tetragonal ordered Rb₀.₅K₀.₅CuF₄ in I4̄, No. 82
functional: DFT-r2SCAN
hole mass (along c): 41 m_e

orthorhombic Pd₄InSi in Pnma, No. 62
functional: DFT-r2SCAN
resistivity times mean free path along worst axis: 18.1 ×10⁻¹⁶ Ω m²